formula & space group & system & method & remark & result \\
\hline
4H-SiC & P6_3mc & Cd incorporated on the Si sublattice, 4H polytype, charge 0, spin 1, on the hexagonal site of Si, about Cs symmetry, nucleus: C with 3 Si at 1.84 to 1.86 Å and 1 Cd at 2.20 Å, with the most spin, mean of 3 alike & hybrid DFT (HSE06) & - & A_iso(¹³C) 17.6 MHz; b(¹³C) (where A∥ = a + 2b) 19.1 MHz; atomic spin population (Voronoi partitioning) 0.412 electrons; s-projected spin magnetization within the atom's PAW sphere 0.012 electrons; l = 1 component of the spin population in the atom's PAW sphere 0.224 electrons \\
cubic diamond (C) & - & substitutional Na dopant, charge -2, spin 1/2, about C3v symmetry, nucleus: C with 4 C at 1.52 to 1.54 Å, 3.63 Å from the atom with the most spin, mean of 3 alike & hybrid DFT (HSE06) & - & A_iso(¹³C) 11.3 MHz; b(¹³C) (where A∥ = a + 2b) 1.76 MHz; atomic spin population (Voronoi partitioning) 0.012 electrons; s-projected spin magnetization within the atom's PAW sphere 0.002 electrons; l = 1 component of the spin population in the atom's PAW sphere 0.007 electrons \\
HfO2 & Pca2_1 & C incorporated on the O sublattice complexed with C incorporated on the O sublattice, charge -1, spin 1/2, on the O site with 4 Hf at a mean 2.18 Å and the O site with 4 Hf at a mean 2.18 Å, about C1 symmetry, nucleus: C with 1 C at 1.48 Å and 4 Hf at 2.18 to 2.52 Å, part of the defect and with the most spin & PBEsol on HSE06 geometries & the electron may be partly the host's own & A_iso(¹³C) 21.2 MHz; b(¹³C) (where A∥ = a + 2b) 32.7 MHz; atomic spin population (Voronoi partitioning) 0.365 electrons \\
sinoite (Si2N2O) & - & C incorporated on the N sublattice complexed with B incorporated on the Si sublattice, charge -1, spin 1/2, about C1 symmetry, nucleus: C with 1 B at 1.63 Å and 2 Si at 1.81 Å, part of the defect and with the most spin & PBEsol on HSE06 geometries & - & A_iso(¹³C) 52.2 MHz; b(¹³C) (where A∥ = a + 2b) 62.9 MHz; atomic spin population (Voronoi partitioning) 0.743 electrons \\
α-Al2O3 & - & Ca incorporated on the Al sublattice complexed with C incorporated on the Al sublattice, charge -3, spin 1/2, about C1 symmetry, nucleus: C with 2 O at 1.41 to 1.46 Å, 1 Al at 2.04 Å and 1 Ca at 2.75 Å, part of the defect and with the most spin & hybrid DFT (HSE06) & - & A_iso(¹³C) 311 MHz; b(¹³C) (where A∥ = a + 2b) 84.0 MHz; atomic spin population (Voronoi partitioning) 0.737 electrons; s-projected spin magnetization within the atom's PAW sphere 0.055 electrons; l = 1 component of the spin population in the atom's PAW sphere 0.426 electrons \\